Crystal	Symmetry	Functional	Bare Drude plasma energy [eV]	Lowest principal unscreened plasma frequency [eV]	Position of the lowest plasmon resonance [eV]	Localized surface plasmon resonance quality factor −ε1/ε2 at 633 nm	αs (opaque sample) [%]	Luminous transmittance T_lum for a 10 nm thin film [%]
orthorhombic Fe3Co	Cmme, No. 67	r²SCAN	6.29	5.92	7.04	0.15	36	25